r²SCAN+U predicts that YMnF5 (C2/c) has an E_hull of 70 meV per atom and a calculated density of 3.65 g/cm³.
r²SCAN gives TiTaIrPt (I4̄m2) a mean Bader atomic volume of titanium of 9.3 Å3, a mean Bader atomic volume of tantalum of 13.4 Å3, a mean Bader atomic volume of iridium of 19.9 Å3 and a mean Bader atomic volume of platinum of 19.4 Å3.
r²SCAN gives MgZrPt4Zn2 (P4/mmm) a volume-specific absorption cross-section σ_abs/V of a small sphere in H₂O (400–700 nm) of 16 μm²/μm³ and a volume-specific absorption cross-section σ_abs/V of a small sphere in H₂O (700–1350 nm) of 5.7 μm²/μm³.
r²SCAN predicts that BaGe(SO₄)₂ (R3̄m) has a first-order pressure coefficient of the electronic gap of 24.2 meV/GPa, a calculated band gap volume deformation potential of -1.49 eV, a calculated direct-gap volume deformation potential a_V of -1.16 eV and a bulk modulus B of 61.6 GPa.
r²SCAN+rVV10 predicts that RbMgRuBr₆ (P312) has a hole effective mass in the ab plane of 7.3 m₀ and a m_h* along c of 9.2 m₀.
r²SCAN shifted to the HSE06 gap + spin-orbit coupling gives AgAlI4 (I-4) a refractive index for 589 nm light polarised normal to the c axis of 2.12 and a real part of the refractive index for E ∥ c at 589 nm of 2.11.
r²SCAN predicts that Mn₂Pt₉Zn (P4/mmm) has a Fermi-level density of states of 0.77 per eV per atom.
r²SCAN predicts that HfIr₄Sn₆ (I4̄2m) has a Fermi-level density of states of 0.33 per eV per atom.